{"compound": "SnAsSe3", "system": "two-dimensional crystal, 2L, parallel orientation, Se eclipsing Se", "method": "HSE06+D3(BJ)", "electronic DOS in a window of about ±0.2 eV centered on the Fermi energy [states/eV per atom]": 0.374}
{"compound": "Sc6AsPS4", "space_group": "Pmmn", "system": "superlattice, 2/2 stacking", "method": "BEEF-vdW", "remark": "doubtful: it includes the strain energy of another functional's geometry", "ΔH_f [eV atom⁻¹]": -1.8}
{"compound": "yttrium bismuth oxide Y2BiO2", "space_group": "I4/mmm", "method": "DFT (LDA)", "electronic DOS in a window of about ±0.4 eV centered on the Fermi energy [states/eV per atom]": 0.119}
{"compound": "Zr4C", "space_group": "Pm-3m", "method": "SCAN", "computed energy gap [eV]": 0.0}
{"compound": "Mg-Y-Al-Zn compound Mg4Y6AlZn", "space_group": "P2/m", "system": "superlattice, 1/1 stacking", "method": "DFT-r2SCAN", "computed energy gap [eV]": 0.0}
{"compound": "Ni4CuAu", "space_group": "P-3m1", "system": "1 + 1 superlattice", "method": "OFR2", "electronic DOS in a window of about ±0.4 eV centered on the Fermi energy [states/eV per atom]": 1.160, "spin polarization ratio near the Fermi energy [%]": -62.21, "maximum spin magnetic moment on a single atom [Bohr magnetons]": 0.613}
{"compound": "TiZrSiGe", "space_group": "Pmmm", "system": "superlattice, 1/1 stacking", "method": "LAK", "computed energy gap [eV]": 0.0}
{"compound": "ordered Ba0.5Ca0.5O2", "space_group": "Cmmm", "system": "superlattice, 1/1 stacking", "method": "DFT-r2SCAN", "electron effective mass [m_e]": 0.67}